Simulation summary

[GGA-PBEsol] alpha′-Ag3In, substitutional Sr on the Ag site, 1/24 substitution: mean density of states in a window of roughly ±0.4 eV centred on E_F = 0.330 states/eV per atom
[GGA-PBEsol] SrPt2ZnGe (I-4m2, No. 119): elastic stiffness c33 = 131.6 GPa, elastic stiffness c44 = 31.52 GPa, Poisson's ratio (Voigt–Reuss–Hill average) = 0.420, polycrystalline P-wave velocity = 3.529 km s⁻¹, transverse wave speed c_T in a polycrystalline solid = 1.310 km s⁻¹, elastic-constant Debye temperature T_D = 164.3 K
[HSE] WMo8 (I4/mmm), neutral W-on-Mo antisite (next to 8 Mo), 27-atom cell: mean density of states in a window of roughly ±0.4 eV centred on E_F = 0.469 states/eV per atom
[GGA-PBEsol] delafossite PdCoO2 (R-3m), Fe substituting for Pd, 1 in 7: mean density of states in a window of roughly ±0.4 eV centred on E_F = 0.382 states/eV per atom, near-E_F spin polarization = -18.51 %, net μ_spin per cell = 3.297 μB, highest spin moment of any atom = 2.883 μB
[MACE-MPA-0 (machine-learned potential)] BaPdO3(10-10) surface (P63mc, No. 186), film thickness 9.8 Å: surface energy = 0.50 J m-2
[SCAN] Ga2Al2P3As (Cmm2), neutral Al-on-As antisite, 32-atom cell, from the pure elements (remark: doubtful: it includes the strain energy of another functional's geometry): defect formation energy = 3.68 eV
[HISS] HfSn2S6 (P-31m, No. 162), free-standing 2D crystal, layer count 3: calculated smallest valence-to-conduction band gap at the same k-point = 2.325 eV
[HSE12s] ScSbO3 (R3m, No. 160): calculated energy band gap = 4.80 eV
[GGA-PBEsol] SmRh3C (R-3m, No. 166), substitutional Hf on the Sm site, 1/7 substitution: mean density of states in a window of roughly ±0.4 eV centred on E_F = 1.517 states/eV per atom, near-E_F spin polarization = 77.25 %, net μ_spin per cell = 31.78 μB, highest spin moment of any atom = 5.226 μB
[r²SCAN] RuRh3(0001) surface (P63/mmc, No. 194), film thickness 4.3 Å (remark: doubtful): mean density of states in a window of roughly ±0.2 eV centred on E_F = 1.853 states/eV per atom
[PET-OMat-S (machine-learned potential)] CrCo5As (P4/mmm, No. 123), neutral As vacancy, 28-atom supercell, elemental reference states: defect formation energy = 3.22 eV
[GGA-PBEsol] TiCoAs (Pnma, No. 62), substitutional Zr on the Ti site, 1/8 substitution: mean density of states in a window of roughly ±0.4 eV centred on E_F = 0.563 states/eV per atom
[r²SCAN] Sr2Pd4ZnSi3 (P-4m2), Ga substituting for Si (5-fold site), 16.7% Ga: mean density of states in a window of roughly ±0.4 eV centred on E_F = 0.479 states/eV per atom
[r2SCAN+SOC] Zr5BSn3 (P63/mcm, No. 193), neutral Zr vacancy (17-fold site), 36-atom supercell, elemental reference states: defect formation energy = 4.58 eV
[r²SCAN] ordered Hf2Ta0.5Nb0.5Se3Te3 (P1, No. 1): mean density of states in a window of roughly ±0.4 eV centred on E_F = 0.390 states/eV per atom
[GGA-PBEsol] Pr2BiO2(101) surface (I4/mmm, No. 139), film thickness 7.6 Å (remark: doubtful): net spin moment = 0.79 μB per atom